Q: What does DFT (PBE) give for CrIr$_3$ (Pm$\bar{3}$m, no. 221)?
A: The lowest optical phonon at the zone centre (negative if imaginary) is 122.4 cm⁻¹.